HSE gives a Pb atom occupying an Al lattice site in La₅Pd₂Al (#69) (1 in 4) a density of states within about 0.4 eV of the Fermi level of 0.867 states/eV per atom.
r²SCAN predicts that a neutral missing Fe atom (site 2 of 3) in ScFe₁₂ (#71) (26-atom cell) has a mean outward shift of the defect site's first shell of neighbours of 0.026 Å and a largest shift of a host atom of 0.408 Å.
HSE predicts that a (010)-oriented surface of In₂Al₃Sb₅ (#44) (11.1 Å film) has a mean distance to the nearest neighbour of 2.707 Å, a distance between the film's outermost nuclei of 9.301 Å and a shortest distance between two atoms of 2.682 Å.
r²SCAN predicts that a Co atom occupying a Ru lattice site (site 4 of 7) in Ru₇Ir₅ (#156) (14.3% Co) has a density of states within about 0.4 eV of the Fermi level of 0.903 states/eV per atom, a spin polarisation near the Fermi level of 1.56 %, a net spin moment of the cell of 1.718 μB and a largest spin moment on one atom of 1.813 μB.
GGA-PBEsol predicts that a neutral interstitial O atom in InGaNAs (#8) (32-atom cell, from the pure elements) has a defect formation energy of -1.66 eV.
GGA-PBEsol predicts that a (001)-oriented surface of VPd₂NiGe₂ (#115) (19.9 Å film) has a work function of 4.72 eV.
HSE predicts that the (010) surface of Sc4CN (C2/m) (4.9 Å film) (remark: doubtful: it includes the strain energy of another functional's geometry) has a surface energy of 2.01 J/m².
r²SCAN gives a (112̄0)-oriented surface of TiTaW (#156) (11.3 Å film) a mean distance to the nearest neighbour of 2.680 Å, a distance between the film's outermost nuclei of 8.954 Å and a shortest distance between two atoms of 2.640 Å.